PdSe2 (Pa-3), (010) surface, 9.4 Å film by LDA (remark: doubtful) => near-Fermi-level density of states (DOS, window half-width ≈ 0.2 eV) 0.476 states/eV per atom
WReS₄ (Cm), nanosheet, 1 layer by PBE+D3(BJ) => near-Fermi-level density of states (DOS, window half-width ≈ 0.2 eV) 0.485 states/eV per atom
FeRh, (110) film, about 10 Å thick, with Al for the outermost Fe by PBE => near-Fermi-level density of states (DOS, window half-width ≈ 0.2 eV) 0.773 states/eV per atom, spin polarization near the Fermi level -46.96 %, largest local spin magnetic moment μ_spin 3.205 μB
fcc Ag, (001) facet, 12.0 Å film by PBE => near-Fermi-level density of states (DOS, window half-width ≈ 0.2 eV) 0.252 states/eV per atom
SrCu₂Sb₂ (P4/nmm), (100) facet, 6.8 Å film by PBE => near-Fermi-level density of states (DOS, window half-width ≈ 0.2 eV) 0.394 states/eV per atom
SnMoS₄ (Cm), nanosheet, 1 layer by LDA => near-Fermi-level density of states (DOS, window half-width ≈ 0.2 eV) 0.327 states/eV per atom
Cr₃GeN (P-42₁m), (100) facet, 10.6 Å film by PBEsol (remark: doubtful: the average over energy may be far from the value at the Fermi level itself, and can even change the other way) => near-Fermi-level density of states (DOS, window half-width ≈ 0.2 eV) 0.996 states/eV per atom
ordered Zr₀.₅Ti₀.₅Si (P2₁/m), (010) facet, 7.4 Å film by PBEsol => near-Fermi-level density of states (DOS, window half-width ≈ 0.2 eV) 0.609 states/eV per atom
MnVN₂ (R-3m), (11-20) facet, 5.8 Å film by PBE => near-Fermi-level density of states (DOS, window half-width ≈ 0.2 eV) 0.658 states/eV per atom, spin polarization near the Fermi level -8.53 %
Nb5CN4 (I4/m), (001) surface, 4.4 Å film by PBE => near-Fermi-level density of states (DOS, window half-width ≈ 0.2 eV) 0.469 states/eV per atom
NbSTe (R3m), nanosheet, 3 layers by LDA (VWN) => near-Fermi-level density of states (DOS, window half-width ≈ 0.2 eV) 1.077 states/eV per atom
In (R-3m), (0001) facet, 9.8 Å film by WC => near-Fermi-level density of states (DOS, window half-width ≈ 0.2 eV) 0.516 states/eV per atom
monoclinic NbTe₂ (C2/m) by PBEsol => near-Fermi-level density of states (DOS, window half-width ≈ 0.2 eV) 0.402 states/eV per atom
Ti₂Cu (I4/mmm), (100) facet, 4.3 Å film by r2SCAN => near-Fermi-level density of states (DOS, window half-width ≈ 0.2 eV) 1.312 states/eV per atom
bcc Fe, (111) facet, 14.6 Å film by revPBE => near-Fermi-level density of states (DOS, window half-width ≈ 0.2 eV) 1.062 states/eV per atom, spin polarization near the Fermi level 27.34 %, largest local spin magnetic moment μ_spin 2.745 μB
PbGeCSi (R3m), (11-20) facet, 7.7 Å film by PBEsol (remark: doubtful) => near-Fermi-level density of states (DOS, window half-width ≈ 0.2 eV) 0.166 states/eV per atom
CSi₃ (P3m1), (11-20) facet, 5.0 Å film by PBE => near-Fermi-level density of states (DOS, window half-width ≈ 0.2 eV) 0.461 states/eV per atom
NbWS4 (Cm) by LDA => near-Fermi-level density of states (DOS, window half-width ≈ 0.2 eV) 0.457 states/eV per atom
Sc₃Cd (P6₃/mmc), (0001) facet, 10.4 Å film by WC => near-Fermi-level density of states (DOS, window half-width ≈ 0.2 eV) 1.842 states/eV per atom
MgCuO₂ (I4₁/amd), (001) facet, 9.1 Å film by PBE => near-Fermi-level density of states (DOS, window half-width ≈ 0.2 eV) 0.478 states/eV per atom
ZrTaC₂ (R-3m), (11-20) facet, 6.4 Å film by PBEsol => near-Fermi-level density of states (DOS, window half-width ≈ 0.2 eV) 0.443 states/eV per atom
MoGaSi (P3₂12), (0001) facet, 11.0 Å film by PBE => near-Fermi-level density of states (DOS, window half-width ≈ 0.2 eV) 0.678 states/eV per atom
TiMoSi₄ (F222), (110) facet, 6.1 Å film by RPBE => near-Fermi-level density of states (DOS, window half-width ≈ 0.2 eV) 0.609 states/eV per atom
HfTi2V2N5 (Immm), (001) surface, 22.4 Å film by PBE => near-Fermi-level density of states (DOS, window half-width ≈ 0.2 eV) 0.620 states/eV per atom
Ag₂CuAl₂, (001) thin film, about 9 Å thick ({110} on the underlying tetragonal axes), with Ni for the outermost Ag by LDA (VWN) => near-Fermi-level density of states (DOS, window half-width ≈ 0.2 eV) 0.361 states/eV per atom
Mo₃Ru₃Co (R3m) by LDA => near-Fermi-level density of states (DOS, window half-width ≈ 0.2 eV) 1.184 states/eV per atom, spin polarization near the Fermi level -8.59 %, largest local spin magnetic moment μ_spin 0.562 μB
HfTaNbC3 (Imm2) by PBE => near-Fermi-level density of states (DOS, window half-width ≈ 0.2 eV) 0.288 states/eV per atom
AgAl (R-3m), (11-20) facet, 10.4 Å film by PBE => near-Fermi-level density of states (DOS, window half-width ≈ 0.2 eV) 0.400 states/eV per atom
C11b WSi₂, (100) facet, 6.5 Å film by optB88-vdW => near-Fermi-level density of states (DOS, window half-width ≈ 0.2 eV) 0.711 states/eV per atom
PtAu (R-3m) by LDA => near-Fermi-level density of states (DOS, window half-width ≈ 0.2 eV) 0.611 states/eV per atom, average band velocity magnitude at E_F 6.276 10⁵ m/s
AuSn₂ (Fm-3m), (111) facet, 7.7 Å film by WC => near-Fermi-level density of states (DOS, window half-width ≈ 0.2 eV) 0.446 states/eV per atom
PtNiGeSi (P2₁/m), (010) facet, 5.4 Å film by PBE => near-Fermi-level density of states (DOS, window half-width ≈ 0.2 eV) 0.578 states/eV per atom